r²SCAN + spin-orbit coupling run on hexagonal BiTeCl (space group P6_3mc, hexagonal), hole-type charge carriers (remark: The undoped crystal's own electrons and holes change the coefficient by 10 μV/K or more up to 10¹⁸ per cm³ at 600 K and up to 10¹⁹ at 900 K, and the second set's often at heavier doping and lower temperature too. Those values, of which some even have their sign reversed, hang on the gap, and on giving electrons and holes the same relaxation time. r2SCAN usually makes a gap too narrow. HSE06 gives these bands a gap of 0.78 eV) finished: maximum S²σ/τ at 300 K for abs(S) ≥ 100 μV/K = 2.2 ×10¹⁰ W/(m K² s), maximum S²σ/τ at 600 K for abs(S) ≥ 100 μV/K = 7.2 ×10¹⁰ W/(m K² s)